Simulation summary

formula  system  theory  remark  ΔG⦵ at 25 °C [kJ mol⁻¹]
aqueous conversion of [NiF3(H2O)3]⁻ (octahedral, triplet) to [NiF3(H2O)2]⁻ (square pyramidal, triplet)  balanced by liquid water  PBE0-D3(BJ)/SMD//B3LYP-D4 with no outer waters  not checked against measurements  2.0
aqueous conversion of [MgF(OH)(H2O)4] (distorted octahedral, singlet) to [MgF(OH)(H2O)2] (tetrahedral, singlet)  balanced by liquid water  ωB97M-V/SMD//B3LYP-D4 with no outer waters  not checked against measurements  -3.6
aqueous conversion of [Ru(C7H4O3)(H2O)4]⁺ (octahedral, doublet, ligand bound by 1 carboxyl O and 1 phenolic O) to [Ru(C7H5O3)(OH)(H2O)3]⁺ (octahedral, doublet, ligand bound by 1 carboxyl O and 1 phenolic O, protonated at carboxyl O)  balanced by liquid water; ligand, in any protonation state: salicylate  ωB97M-V/SMD//B3LYP-D4 with no outer waters  not checked against measurements  12.9
aqueous conversion of [BiF4(H2O)]⁻ (distorted square pyramidal, singlet) to [BiF4]⁻ (seesaw, singlet)  balanced by liquid water  r2SCAN-D4/SMD//B3LYP-D4 with no outer waters  not checked against measurements  -4.3
aqueous conversion of [LaF2(H2O)6]⁺ (dodecahedral, singlet) to [LaF2(H2O)4]⁺ (octahedral, singlet)  balanced by liquid water  PBE0-D3(BJ)/SMD//B3LYP-D4 with no outer waters  not checked against measurements  0.8
the aqueous conversion of [Co(C2H3N4)(H2O)5]⁺ (octahedral, quartet, ligand bound by 1 ring N) to [Co(C2H4N4)(OH)(H2O)4]⁺ (octahedral, quartet, ligand bound by 1 ring N, protonated at ring N)  balanced by liquid water; ligand, in any protonation state: 3-amino-1,2,4-triazole  PBE0-D3(BJ)/SMD//B3LYP-D4 with no outer waters  not checked against measurements  7.2
aqueous conversion of [BiF3(H2O)2] (distorted square pyramidal, singlet) to [BiF3] (trigonal pyramidal, singlet)  balanced by liquid water  PBE0-D3(BJ)/SMD//B3LYP-D4 with no outer waters  not checked against measurements  -1.2
the aqueous conversion of [TaO(C2H4NO2)2(OH)(H2O)] (distorted pentagonal bipyramidal, singlet, ligand bound by 2 amine N and 2 carboxyl O) to [TaO(C2H4NO2)(C2H5NO2)(OH)2] (octahedral, singlet, ligand bound by 1 amine N and 2 carboxyl O, protonated at amine N)  balanced by liquid water; ligand, in any protonation state: glycinate  ωB97M-V/SMD//B3LYP-D4 with no outer waters  not checked against measurements  9.3
the aqueous conversion of [Ru(OH)4(H2O)2] (octahedral, triplet) to [Ru(OH)4(H2O)] (trigonal bipyramidal, singlet)  balanced by liquid water  LC-ωPBE-D3(BJ)/SMD//B3LYP-D4 with no outer waters  not checked against measurements  5.0
aqueous conversion of [Fe(C4H4O5)(H2O)4]⁺ (octahedral, sextet, ligand bound by 1 alcohol O and 1 carboxyl O, protonated at carboxyl O) to [Fe(C4H5O5)(OH)(H2O)3]⁺ (octahedral, sextet, ligand bound by 1 alcohol OH and 1 carboxyl O, protonated at carboxyl O and coordinated alcohol O)  balanced by liquid water; ligand, in any protonation state: L-malate  ωB97M-V/SMD//B3LYP-D4 with 12 explicit outer waters and a learned potential's vibrations  not checked against measurements; unsure by about 10 kJ/mol  25.0
the aqueous conversion of [GaCl2(OH)(H2O)2] (trigonal bipyramidal, singlet) to [GaCl2(OH)(H2O)] (tetrahedral, singlet)  balanced by liquid water  LC-ωPBE-D3(BJ)/SMD//B3LYP-D4 with no outer waters  not checked against measurements  -13.1
the aqueous conversion of [MoO3(C2H3O2)(C2H4O2)]⁻ (distorted octahedral, singlet, ligand bound by 3 carboxyl O, protonated at carboxyl O) to [MoO2(C2H3O2)2(OH)]⁻ (octahedral, singlet, ligand bound by 3 carboxyl O)  balanced by liquid water; ligand, in any protonation state: acetate  r2SCAN-D4/SMD//B3LYP-D4 with no outer waters  not checked against measurements  -0.4
aqueous conversion of [In(C5H7O2)(OH)(H2O)3]⁺ (octahedral, singlet, ligand bound by 2 carbonyl O) to [In(C5H7O2)(OH)(H2O)4]⁺ (pentagonal bipyramidal, singlet, ligand bound by 2 carbonyl O)  balanced by liquid water; ligand, in any protonation state: acetylacetonate  LC-ωPBE-D3(BJ)/SMD//B3LYP-D4 with no outer waters  not checked against measurements  24.9
aqueous conversion of [Hg(CH3N5)(OH)(H2O)2]⁺ (distorted seesaw, singlet, ligand bound by 1 ring N, protonated at ring N) to [Hg(CH3N5)(OH)(H2O)]⁺ (T-shaped, singlet, ligand bound by 1 ring N, protonated at ring N)  balanced by liquid water; ligand, in any protonation state: 5-aminotetrazolate  ωB97M-V/SMD//B3LYP-D4 with no outer waters  not checked against measurements  -5.4
the aqueous conversion of [Hf(C2H3O2)(OH)4(H2O)]⁻ (octahedral, singlet, ligand bound by 1 carboxyl O) to [Hf(C2H3O2)(OH)4]⁻ (octahedral, singlet, ligand bound by 2 carboxyl O)  balanced by liquid water; ligand, in any protonation state: acetate  PBE0-D3(BJ)/SMD//B3LYP-D4 with no outer waters  not checked against measurements  2.0
aqueous conversion of [Ga(NH2OH)(OH)(H2O)4]²⁺ (octahedral, singlet, ligand bound by 1 O on N, protonated at amine N) to [Ga(NH2OH)(OH)(H2O)3]²⁺ (trigonal bipyramidal, singlet, ligand bound by 1 O on N, protonated at amine N)  balanced by liquid water; ligand, in any protonation state: hydroxylamine  r2SCAN-D4/SMD//B3LYP-D4 with no outer waters  not checked against measurements  29.4